DFT results

- polar orthorhombic ZrO₂ (space group 29) with cation-site Al at 6.25% and compensating O vacancies on 1.56% of the O sublattice, σ = 0, Zr₃₀Al₂O₆₃ SQS (one configuration), homogeneous P reversal through Pbcm, O anions traversing the metal planes: DFT (LDA) (remark: the same calculation in r2SCAN+rVV10 missed its lab check; real films switch at far lower fields) intrinsic coercive field from the maximum slope of the switching path, forward 16.6 MV/cm, theoretical intrinsic coercivity from the steepest slope of the polarization-reversal path, backward 14.1 MV/cm
- N interstitial at the (011) twin boundary in MnP-type NiSi, areal solute density 1/0.66 nm⁻²: DFT-PBEsol (remark: not checked against measurements) Rice-Wang ΔW_sep per solute, no solute migration to a better surface site after cleavage (< 0 embrittling) -1.66 eV
- InGaZnO₄ (amorphous, low density, 5.24 g/cm³), Zn atom (with a share of the trapped electrons; neighbours O at 1.95 and 2.18 Å; H at 1.97 Å; nearest metal In at 2.61 Å; 1.47 Å from the defect) at an O vacancy holding one H (charge -1; as H on metal; the missing O was bonded to 1 In, 1 Ga and 1 Zn; nearest metals Zn at 1.5 Å, Ga at 1.9 Å, In at 2.2 Å, Zn at 2.7 Å and In at 3.1 Å): LAK on r2SCAN geometries (remark: such values missed their lab check; a learned potential made the glass; metals trap two of the electrons, and in HSE06 such forms are almost never as stable as charge +1) ⁶⁷Zn quadrupolar coupling constant C_Q -29.2 MHz, asymmetry η_Q of the quadrupole coupling tensor 0.60
- the gas-phase ion-pair formation e⁻ + GaMe(nBu) → Ga(nBu)⁺ + CH3⁻ + e⁻: r2SCAN-D4//ωB97X-D3(BJ) (remark: not checked against measurements) thermochemical threshold at 0 K 8.65 eV
- LaRh in Cmcm, orthorhombic, r²SCAN meta-GGA geometry, axes labelled b, c, a from longest to shortest: r2SCAN + SOC + Boltzmann transport with a constant relaxation time (remark: the same calculation in r2SCAN missed its lab check on Hall coefficients for a constant mean free path) ordinary R_H at 295 K (H ∥ a, low-field limit, negative if electron-like) -4.99 ×10⁻¹⁰ m³/C, ordinary low-field Hall coefficient R_H for B ∥ b at 295 K (negative for electrons) 7.34 ×10⁻¹⁰ m³/C, ordinary Hall resistivity per unit field ρ_H/B at 295 K for weak B along c (negative for electron-like conduction) -29.3 ×10⁻¹⁰ m³/C, direction-averaged initial slope dρ_H/dB of the ordinary Hall resistivity at 295 K (negative if electron-like) -9.00 ×10⁻¹⁰ m³/C
- the bcc W(110) / Mo-terminated A15 Mo3Si(001) junction, listed from the bottom up, matched at 20:6 surface cells, strained by up to 1.7%, each crystal's close-packed rows turned from the last one's by 10°: DFT-PBEsol (remark: the same calculation in r2SCAN missed its lab check; an idealized interface; a lower structure may exist) W_ad (Mo₃Si on W) 5.35 J/m2
- fluorinated monoclinic HfO₂(1̄11) surface (18.3 F/nm²), C atom (bonded to 3 H and C; one of 2 alike) of intact adsorbed iPrOH, adsorbate coverage of 0.76 per nm²: HSE06 ΔSCF on r2SCAN+rVV10 geometries (remark: its lab check passed, but had no case like this; the surface is metastable, as it has a lower form; a bond of the surface opens) C 1s BE (vs. E_vac of the adsorbate-free surface, one-point calibration to experiment) 291.08 eV
- B-Nb₂O₅, P substitutional on Nb (PNb): DFT-HSE06 r_min(P–O), charge state q = +4 1.52 Å, P off-site displacement, q = +4 0.87 Å, r_min(P–O), charge state q = +2 1.51 Å, P off-site displacement, q = +2 0.60 Å, r_min(P–O), charge state q = 0 1.52 Å, P off-site displacement, q = 0 0.50 Å
- La₃Pt₂ in R3̄, rhombohedral, after r2SCAN structural relaxation: LAK + Boltzmann transport with a constant relaxation time (remark: the same calculation in r2SCAN missed its lab check on Hall coefficients for a constant mean free path; the mean Hall coefficient's sign depends on the scattering that is assumed) ordinary R_H at 295 K (H ∥ a, low-field limit, negative if electron-like) 0.285 ×10⁻¹⁰ m³/C, ordinary Hall resistivity per unit field ρ_H/B at 295 K for weak B along c (negative for electron-like conduction) 5.14 ×10⁻¹⁰ m³/C, direction-averaged initial slope dρ_H/dB of the ordinary Hall resistivity at 295 K (negative if electron-like) 1.90 ×10⁻¹⁰ m³/C
- O interstitial in amorphous In-Ga-Zn-O (In:Ga:Zn = 4:1:1), at a site where it rests at charge 0 as a peroxide ion, with O bonded to In at 2.12 Å, Ga at 2.18 Å, and O bonded to Zn at 1.97 Å, In at 2.12 Å, Fermi level at the conduction band minimum, against ½O2: HSE06 (relaxed in HSE06) (remark: a learned potential made the glass; not checked against measurements, and a related check on crystals missed; one site in one model; includes a lasting rearrangement of the glass; a lower form of another sort isn't counted; the glass itself moved as HSE06 relaxed it) formation energy in charge state -1 0.24 eV
- AlH3(NEtMe2) adsorbed on α-cristobalite SiO2(101) with 4.9 single silanols per nm², molecularly adsorbed at 0.61 per nm²: rev-vdW-DF2//r2SCAN+rVV10 (remark: the same calculation in r2SCAN+rVV10 missed its lab check) adsorption energy (negative if bound) -0.75 eV
- a single Ir adatom on Cu(111) under 3% of biaxial compression: r2SCAN+rVV10 (remark: this method missed its lab check on metal adatoms) adsorption energy relative to the free atom (negative = bound) -4.203 eV
- aqueous conversion of [FeCl(OH)(H2O)4] (octahedral, quintet) to [FeCl(OH)(H2O)3] (trigonal bipyramidal, quintet), H₂O(l) used to balance the equation: ωB97M-V/SMD//B3LYP-D4 with no outer waters (remark: not checked against measurements) Gibbs energy change under standard-state conditions at 25 °C -10.5 kJ mol⁻¹
- zinc-blende BN, O interstitial (Oᵢ), +1 charge state with 1 unpaired e⁻: r2SCAN + T-matrix (remark: not checked against measurements; the defect's scattering is probably a little low; a weak resonance can come from the cell's size; leaves out scattering by the defect's spin or reorientation) resonance frequency for phonon scattering 10 THz
- MoNi3 in Pmmn, with the a axis shorter than b: r2SCAN + SOC (remark: not checked against measurements) Sharvin conductance per unit area through the (001) plane 0.387 ×10¹⁵ S/m², Sharvin conductance per unit area through the (100) plane 0.458 ×10¹⁵ S/m², Sharvin conductance per unit area through the (010) plane 1.17 ×10¹⁵ S/m², Sharvin conductance per unit area through the (110) plane 0.809 ×10¹⁵ S/m², Sharvin conductance per unit area through the (101) plane 0.451 ×10¹⁵ S/m², Sharvin conductance per unit area through the (011) plane 0.811 ×10¹⁵ S/m²
- Ge(100)-(2×1) with every dimer capped by one OH and one H, the OH groups aligned on one side of the row, Hf atom (in Cl3Hf; bonded to 3 Cl, and to 2 O of the surface) of the adsorbed product of the step O-H* + HfCl4 → O-HfCl3* + HCl, adsorbate coverage of 0.78 per nm²: r2SCAN on r2SCAN+rVV10 geometries (remark: the product may have lower forms; less sure, as electrons probably drifted into a level that the hole pulls down) Bader charge of Hf with the core hole (hole charge included) 2.47 e, increase in the adsorbate's Bader electron population with the core hole (an overestimate of the charge transfer) 0.43